When a defect pair of the vacancy and F in an interstitial position in germanium (at the measured lattice, charge -1, spin 1, about Cs symmetry, nucleus: Ge with 4 Ge at 2.45 to 2.53 Å, 4.39 Å from the atom with the most spin, mean of 2 alike) is calculated with r²SCAN on HSE06 geometries (remark: the ground state is unsure; probably depends on the cell's size; the isotropic part lacks core polarization), the isotropic component of the germanium-73 hyperfine tensor is -16.2 MHz and the anisotropic ⁷³Ge hyperfine coupling constant b (A∥ = a + 2b) is -1.26 MHz.